Computed values

With r2SCAN+rVV10 with HSE06 band edges, we obtain for Pm-3m NdZn(110) on Pm-3m Sr3BiN(110) (remark: this method failed a lab check: a barrier's change between two metals on one substrate; 4f levels left out) an electron barrier of 0.0463 eV.
With r2SCAN+rVV10 with HSE06 band edges, we obtain for I4/mmm TaNi2(001) on C2/m Sc2Si2O7(010) (remark: this method failed a lab check: a barrier's change between two metals on one substrate) an electron barrier of 2.36 eV and a hole barrier of 4.03 eV.
Calculations on P63/mmc Dy(10-10) on Cmcm InVO4(011) with r2SCAN+rVV10 with HSE06 band edges (remark: this method failed a lab check: a barrier's change between two metals on one substrate; 4f levels left out) yield an electron barrier of 0.391 eV and a hole barrier of 4.26 eV.
With r2SCAN with HSE06 band edges, we obtain for Ta on GaSb(001) (remark: this method failed a lab check: a barrier's change between two contacts on one III–V crystal; this method failed a lab check: a barrier's change between two nitrides or other such compounds on Si or Ge) an electron barrier of 0.479 eV and a hole barrier of 0.0581 eV.
Calculations on the PaIr₃(110)/LaFeO₃(100) contact with r2SCAN+rVV10 with HSE06 band edges (remark: this method failed a lab check: a barrier's change between two metals on one substrate) yield an electron barrier of 1.34 eV and a hole barrier of 2.32 eV.
With r2SCAN+rVV10 with HSE06 band edges, we obtain for the Rh(111)/KNdTe₂(0001) contact (remark: this method failed a lab check: a barrier's change between two metals on one substrate; 4f levels left out) an electron barrier of 1.76 eV and a hole barrier of -0.174 eV.
Calculations on the Au(100)/BP(100) contact with r2SCAN+rVV10 with HSE06 band edges (remark: this method failed a lab check: a barrier's change between two metals on one substrate) yield an electron barrier of 1.16 eV and a hole barrier of 0.791 eV. In experiments on Au on BP, the Schottky barrier for holes is 0.87 eV (300 K, p-type).
Calculations on InP(110) covered by Mg with r2SCAN with HSE06 band edges (remark: this method failed a lab check: a barrier's change between two contacts on one III–V crystal; this method failed a lab check: a barrier's change between two nitrides or other such compounds on Si or Ge) yield an electron barrier of -0.152 eV and a hole barrier of 1.49 eV.